Simulation summary

DFT-LDA run on GeMo [P6/mmm, No. 191], (10-10) surface plane, thickness t = 10.9 Å finished: work function = 4.54 eV